First-principles data

Q: What does r2SCAN give for B4C (Cm)?
A: The elastic constant C46 is 36.0 GPa.

Task: estimate the r2SCAN result for ZrZn12 (I4/mmm).
Answer: elastic constant C11 217 GPa, elastic constant C12 41.7 GPa, elastic constant C13 76.1 GPa, elastic constant C33 144 GPa, elastic constant C44 72.4 GPa and elastic constant C66 50.6 GPa

Q: What does r²SCAN+rVV10 give for Ca2LaInSe4 (P2/m)?
A: The elastic constant C46 is 15.4 GPa.

Q: What does r2SCAN give for DyCr4Al8 (I4/mmm)?
A: The elastic constant C11 is 236 GPa, the elastic constant C12 is 29.4 GPa, the elastic constant C13 is 41.5 GPa, the elastic constant C33 is 190 GPa, the elastic constant C44 is 88.6 GPa and the elastic constant C66 is 75.2 GPa.

Q: What does r2SCAN give for Sc2Zr (C2/c)?
A: The elastic constant C46 is 1.2 GPa.

Task: estimate the r2SCAN result for Na8TiP4 (Fd-3m).
Answer: elastic constant C11 47.9 GPa, elastic constant C12 21.5 GPa and elastic constant C44 20.6 GPa

Task: estimate the r2SCAN result for Zr5CN4 (I4/m).
Answer: elastic constant C16 29.5 GPa

Task: estimate the r2SCAN result for La6Al2GeS14 (P3).
Answer: elastic constant C11 110 GPa, elastic constant C12 39.5 GPa, elastic constant C13 44.5 GPa, elastic constant C33 78.3 GPa, elastic constant C44 33.7 GPa and elastic constant C14 2.1 GPa

Task: estimate the r²SCAN+U result for Sr2ZrMoO6 (P2_1/c).
Answer: elastic constant C44 79.6 GPa, elastic constant C55 71.4 GPa, elastic constant C66 90.4 GPa, elastic constant C15 -0.1 GPa, elastic constant C25 0.2 GPa and elastic constant C35 -2.4 GPa

Q: What does r2SCAN give for Ti6TaMo2 (C2/m)?
A: The elastic constant C44 is 59.9 GPa, the elastic constant C55 is 50.5 GPa, the elastic constant C66 is 52.0 GPa, the elastic constant C15 is -0.2 GPa, the elastic constant C25 is 2.7 GPa and the elastic constant C35 is 7.5 GPa.

Task: estimate the r²SCAN+U result for FeAu2ScO6 (C2/c).
Answer: elastic constant C44 23.4 GPa, elastic constant C55 63.3 GPa, elastic constant C66 74.8 GPa, elastic constant C15 76.1 GPa, elastic constant C25 9.3 GPa and elastic constant C35 16.3 GPa

Q: What does r2SCAN give for Ag2MgF5 (Pbcn)?
A: The elastic constant C44 is 9.4 GPa, the elastic constant C55 is 23.2 GPa and the elastic constant C66 is 19.3 GPa.